Calculated properties

La3AgAl3Si2 [P-62m] was studied in r2SCAN (remark: metallic, and in good metals electrons carry most of the heat), where its B/G ratio equals 2.54, its longitudinal sound velocity equals 4.56 km/s, its transverse elastic wave velocity v_t equals 2.32 km/s, its average sound speed v_avg equals 2.59 km/s, its Debye temperature (Θ_D) equals 272 K and its theoretical minimum κ_L equals 0.63 W/(m·K).

Within r2SCAN, MgRu2Ge2 [P4/mbm] is found to have a Drude plasma energy ħΩ_p of 4.31 eV, a root mean square (RMS) electron velocity on the Fermi surface of 5.53 ×10⁵ m/s, a ρλ of 15.1 ×10⁻¹⁶ Ω m², a plasma frequency along the direction where it is lowest of 4.09 eV, a largest intraband plasma frequency of 4.72 eV and a ρ_0λ along the best axis of 12.6 ×10⁻¹⁶ Ω m².

Within r2SCAN, Li5Au5Ge2 [R-3m] is found to have a ρ × λ (worst axis) of 34.5 ×10⁻¹⁶ Ω m².

Within r2SCAN, NaCaMnH6 [F-43m] is found to have a shortest Mn–H distance of 1.64 angstrom, a shortest Ca–H distance of 2.52 angstrom and a shortest Na–H distance of 2.52 angstrom.

HfZrSi [Ima2] was studied in r2SCAN, where its CIELAB lightness equals 75, its a* value equals 2, its color parameter b* equals 1 and its chroma C* equals 2.

BaRhZnIn [R3m] was studied in r2SCAN, where its average Bader volume per Ba atom equals 30.7 Å3, its average Bader volume per Rh atom equals 26.6 Å3, its average Bader volume per Zn atom equals 18.2 Å3 and its average Bader volume per In atom equals 29.3 Å3.

NaLi2Sb [Fm-3m] was studied in r2SCAN, where its average Bader volume per Na atom equals 9.8 Å3, its average Bader volume per Li atom equals 4.1 Å3 and its average Bader volume per Sb atom equals 60.9 Å3.

Mg2Zn3Ga [Cm] was studied in r2SCAN, where its shortest Zn–Zn bond length equals 2.48 angstrom, its shortest Zn–Ga distance equals 2.49 angstrom, its shortest Mg–Zn distance equals 2.88 angstrom and its shortest Mg–Ga distance equals 2.89 angstrom.